Calculated properties

With DFT (PBE), we obtain for Cu2Co2AsSb (space group P4mm) (uniaxial strain ∥ [110]: +0.75%) an electronic DOS in a window of about ±0.2 eV centered on the Fermi energy of 0.759 states/eV per atom, a spin polarisation of the electronic states near the Fermi level of 19.73 %, a largest local magnetic moment (spin contribution) of 0.270 μ_B, a strain-induced change in total energy of 0.217 meV/atom and a stress along the uniaxial loading direction (positive for tension) of 0.857 GPa.
Calculations on Si3C (space group R3m) (uniaxial strain ∥ [0001]: -2%) with LDA (VWN) yield an electronic DOS in a window of about ±0.2 eV centered on the Fermi energy of 0.209 states/eV per atom and an avg. Fermi velocity vF of 7.509 10⁵ m/s.
Calculations on AgAu2 (space group Immm) ((001) plane strained biaxially by -4.5%) with TPSS yield an electronic DOS in a window of about ±0.2 eV centered on the Fermi energy of 0.286 states/eV per atom.
Calculations on Hg2Ga (space group P-62m) (same cell size and shape as Ag2Ga) with DFT (PBEsol) yield an electronic DOS in a window of about ±0.2 eV centered on the Fermi energy of 0.322 states/eV per atom.
Calculations on HfZr2CrN4 (space group P4mm) with LAK (remark: not the ground state) yield an electronic DOS in a window of about ±0.2 eV centered on the Fermi energy of 0.291 states/eV per atom, a spin polarisation of the electronic states near the Fermi level of 16.04 % and a largest local magnetic moment (spin contribution) of 3.140 μ_B.
With DFT-LDA, we obtain for SnAs2S2Te2 (space group I-4m2) an electronic DOS in a window of about ±0.2 eV centered on the Fermi energy of 0.617 states/eV per atom.
Calculations on NbPI (space group P-6m2) with DFT-LDA yield an electronic DOS in a window of about ±0.2 eV centered on the Fermi energy of 0.574 states/eV per atom.
With WC, we obtain for LaIr5 (space group P6/mmm) an electronic DOS in a window of about ±0.2 eV centered on the Fermi energy of 1.316 states/eV per atom.